Calculations on Ge on N's site in wurtzite AlN [P63mc] (net spin 1 μB at charge 0 and 0 μB at charge -1) with r2SCAN (remark: such values missed their lab check) yield a structural relaxation energy of the q = 0 state from the atomic positions of the q = -1 state of 0.67 eV, a mean number of phonons emitted (Huang–Rhys factor) on relaxing in charge state 0 from the charge -1 geometry of 14, an effective mode energy in charge state 0, one-dimensional 0/-1 configuration coordinate of 40 meV, a structural relaxation energy of the q = -1 state from the atomic positions of the q = 0 state of 0.70 eV, a mean number of phonons emitted (Huang–Rhys factor) on relaxing in charge state -1 from the charge 0 geometry of 14 and an effective mode energy in charge state -1, one-dimensional 0/-1 configuration coordinate of 41 meV.
Calculations on N in an interstitial position in IGZO (InGaZnO<sub>4</sub>) [P2/m] (with its cations ordered, net spin 0 μB at charge +3 and 1 μB at charge +2) with HSE06 (remark: an unsure charge correction; such values missed their lab check) yield a structural relaxation energy of the q = +3 state from the atomic positions of the q = +2 state of 1.36 eV, a mean number of phonons emitted (Huang–Rhys factor) on relaxing in charge state +3 from the charge +2 geometry of 41, an effective mode energy in charge state +3, one-dimensional +3/+2 configuration coordinate of 30 meV, a structural relaxation energy of the q = +2 state from the atomic positions of the q = +3 state of 1.50 eV, a mean number of phonons emitted (Huang–Rhys factor) on relaxing in charge state +2 from the charge +3 geometry of 45 and an effective mode energy in charge state +2, one-dimensional +3/+2 configuration coordinate of 30 meV.
Calculations on a Br dopant on an O site in alpha-quartz silicon dioxide [P3<sub>2</sub>21] (net spin 0 μB at charge +1 and 1 μB at charge 0) with HISS (remark: from an extrapolated curve; such values missed their lab check) yield a structural relaxation energy of the q = 0 state from the atomic positions of the q = +1 state of 4.26 eV.
Calculations on an As dopant on a Ga site in gallium(III) nitride (GaN) (net spin 1 μB at charge +1 and 0 μB at charge 0) with HSE06 (remark: one charge is never the lowest (negative U); such values missed their lab check) yield a structural relaxation energy of the q = +1 state from the atomic positions of the q = 0 state of 1.33 eV and a structural relaxation energy of the q = 0 state from the atomic positions of the q = +1 state of 0.99 eV.
Calculations on interstitial Ag in 4H-SiC [P63mc] (net spin 1 μB at charge 0 and 0 μB at charge -1, in a metastable form at charge -1) with r2SCAN (remark: one charge is never the lowest (negative U); such values missed their lab check) yield a structural relaxation energy of the q = 0 state from the atomic positions of the q = -1 state of 0.45 eV, a mean number of phonons emitted (Huang–Rhys factor) on relaxing in charge state 0 from the charge -1 geometry of 10, an effective mode energy in charge state 0, one-dimensional 0/-1 configuration coordinate of 37 meV, a structural relaxation energy of the q = -1 state from the atomic positions of the q = 0 state of 0.41 eV, a mean number of phonons emitted (Huang–Rhys factor) on relaxing in charge state -1 from the charge 0 geometry of 9.1 and an effective mode energy in charge state -1, one-dimensional 0/-1 configuration coordinate of 38 meV.
Calculations on a Pt dopant on a Si site in zincblende SiGe (an ordered alloy, net spin 2 μB at charge 0 and 1 μB at charge -1) with HISS (remark: the same atoms are lower as another defect; the spin is unsure; a lower electronic state was found; such values missed their lab check) yield a structural relaxation energy of the q = 0 state from the atomic positions of the q = -1 state of 0.20 eV, a mean number of phonons emitted (Huang–Rhys factor) on relaxing in charge state 0 from the charge -1 geometry of 15, an effective mode energy in charge state 0, one-dimensional 0/-1 configuration coordinate of 13 meV, a structural relaxation energy of the q = -1 state from the atomic positions of the q = 0 state of 0.17 eV, a mean number of phonons emitted (Huang–Rhys factor) on relaxing in charge state -1 from the charge 0 geometry of 15 and an effective mode energy in charge state -1, one-dimensional 0/-1 configuration coordinate of 12 meV.
With HSE06, we obtain for Co on Hf's site in monoclinic HfO2 [P21/c] (net spin 4 μB at charge -1 and 3 μB at charge -2) (remark: such values missed their lab check) a structural relaxation energy of the q = -1 state from the atomic positions of the q = -2 state of 0.94 eV, a mean number of phonons emitted (Huang–Rhys factor) on relaxing in charge state -1 from the charge -2 geometry of 19, an effective mode energy in charge state -1, one-dimensional -1/-2 configuration coordinate of 41 meV, a structural relaxation energy of the q = -2 state from the atomic positions of the q = -1 state of 0.99 eV, a mean number of phonons emitted (Huang–Rhys factor) on relaxing in charge state -2 from the charge -1 geometry of 21 and an effective mode energy in charge state -2, one-dimensional -1/-2 configuration coordinate of 39 meV.
Calculations on Fe in an interstitial position in beta-silicon nitride [P6<sub>3</sub>/m] (net spin 4 μB at charge +2 and 3 μB at charge +1) with r2SCAN (remark: such values missed their lab check) yield a structural relaxation energy of the q = +2 state from the atomic positions of the q = +1 state of 0.56 eV, a mean number of phonons emitted (Huang–Rhys factor) on relaxing in charge state +2 from the charge +1 geometry of 6.5, an effective mode energy in charge state +2, one-dimensional +2/+1 configuration coordinate of 71 meV, a structural relaxation energy of the q = +1 state from the atomic positions of the q = +2 state of 0.56 eV, a mean number of phonons emitted (Huang–Rhys factor) on relaxing in charge state +1 from the charge +2 geometry of 6.5 and an effective mode energy in charge state +1, one-dimensional +2/+1 configuration coordinate of 71 meV.
Calculations on a native O interstitial in corundum (aluminum oxide) (net spin 1 μB at charge -1 and 0 μB at charge -2) with r2SCAN (remark: one charge is never the lowest (negative U); such values missed their lab check) yield a structural relaxation energy of the q = -1 state from the atomic positions of the q = -2 state of 2.36 eV, a mean number of phonons emitted (Huang–Rhys factor) on relaxing in charge state -1 from the charge -2 geometry of 48, an effective mode energy in charge state -1, one-dimensional -1/-2 configuration coordinate of 45 meV, a structural relaxation energy of the q = -2 state from the atomic positions of the q = -1 state of 2.87 eV, a mean number of phonons emitted (Huang–Rhys factor) on relaxing in charge state -2 from the charge -1 geometry of 53 and an effective mode energy in charge state -2, one-dimensional -1/-2 configuration coordinate of 50 meV.
Calculations on Sc in an interstitial position in silicon (Si) (net spin 2 μB at charge +1 and 3 μB at charge 0) with r2SCAN (remark: the spin is unsure; such values missed their lab check) yield a structural relaxation energy of the q = +1 state from the atomic positions of the q = 0 state of 0.05 eV, a mean number of phonons emitted (Huang–Rhys factor) on relaxing in charge state +1 from the charge 0 geometry of 1.7, an effective mode energy in charge state +1, one-dimensional +1/0 configuration coordinate of 28 meV, a structural relaxation energy of the q = 0 state from the atomic positions of the q = +1 state of 0.04 eV, a mean number of phonons emitted (Huang–Rhys factor) on relaxing in charge state 0 from the charge +1 geometry of 1.6 and an effective mode energy in charge state 0, one-dimensional +1/0 configuration coordinate of 27 meV.
With HSE06, we obtain for Ir in an interstitial position in gallium(III) arsenide (GaAs) (net spin 1 μB at charge +2 and 2 μB at charge +1) (remark: the spin is unsure; such values missed their lab check) a structural relaxation energy of the q = +2 state from the atomic positions of the q = +1 state of 0.11 eV, a mean number of phonons emitted (Huang–Rhys factor) on relaxing in charge state +2 from the charge +1 geometry of 7.4, an effective mode energy in charge state +2, one-dimensional +2/+1 configuration coordinate of 13 meV, a structural relaxation energy of the q = +1 state from the atomic positions of the q = +2 state of 0.11 eV, a mean number of phonons emitted (Huang–Rhys factor) on relaxing in charge state +1 from the charge +2 geometry of 7.6 and an effective mode energy in charge state +1, one-dimensional +2/+1 configuration coordinate of 14 meV.
Calculations on a Mg dopant on a Ga site in monoclinic gallium(III) oxide (on the Ga site with 6 O neighbours at a mean 2.00 Å, net spin 1 μB at charge 0 and 0 μB at charge -1) with r2SCAN (remark: this level is far from its measurements; from an extrapolated curve; such values missed their lab check) yield a structural relaxation energy of the q = 0 state from the atomic positions of the q = -1 state of 0.39 eV and a mean number of phonons emitted (Huang–Rhys factor) on relaxing in charge state 0 from the charge -1 geometry of 6.9.
Calculations on a P dopant on a Si site in hafnon (hafnium orthosilicate) (net spin 1 μB at charge -4 and 0 μB at charge -5) with HISS (remark: it has rearranged away from the named sites; one charge is never the lowest (negative U); an unsure charge correction; such values missed their lab check) yield a structural relaxation energy of the q = -4 state from the atomic positions of the q = -5 state of 2.08 eV and a structural relaxation energy of the q = -5 state from the atomic positions of the q = -4 state of 2.03 eV.
Calculations on a Ru dopant on a Zr site in monoclinic zirconium dioxide [P2<sub>1</sub>/c] (net spin 3 μB at charge +1 and 2 μB at charge 0) with HSE06 (remark: such values missed their lab check) yield a structural relaxation energy of the q = +1 state from the atomic positions of the q = 0 state of 0.81 eV, a mean number of phonons emitted (Huang–Rhys factor) on relaxing in charge state +1 from the charge 0 geometry of 15, an effective mode energy in charge state +1, one-dimensional +1/0 configuration coordinate of 45 meV, a structural relaxation energy of the q = 0 state from the atomic positions of the q = +1 state of 0.85 eV, a mean number of phonons emitted (Huang–Rhys factor) on relaxing in charge state 0 from the charge +1 geometry of 16 and an effective mode energy in charge state 0, one-dimensional +1/0 configuration coordinate of 46 meV.
Calculations on H in an interstitial position in sinoite (disilicon dinitride oxide) (net spin 1 μB at charge 0 and 0 μB at charge -1) with DD-r2SCAN (remark: one charge is never the lowest (negative U); such values missed their lab check) yield a structural relaxation energy of the q = 0 state from the atomic positions of the q = -1 state of 2.62 eV and a structural relaxation energy of the q = -1 state from the atomic positions of the q = 0 state of 2.33 eV.
Calculations on a W dopant on a Hf site in HZO (HfZrO<sub>4</sub>) [Pc] (net spin 2 μB at charge -2 and 1 μB at charge -3) with DD-r2SCAN (remark: one charge is never the lowest (negative U); from an extrapolated curve; such values missed their lab check) yield a structural relaxation energy of the q = -3 state from the atomic positions of the q = -2 state of 1.43 eV and a mean number of phonons emitted (Huang–Rhys factor) on relaxing in charge state -3 from the charge -2 geometry of 69.